DFT results

When InGaO3 (β-Ga2O3 type, C2/m) is measured, the band gap is 3.3 eV (approximate). rSCAN predicts that hexagonal InGaO3 has a calculated minimum direct band gap of 2.409 eV. PBEsol+U+SOC gives GdAgOS (space group P4/nmm) (with the lattice vectors of GdAgOSe) an electron effective mass m* of 0.23 m0.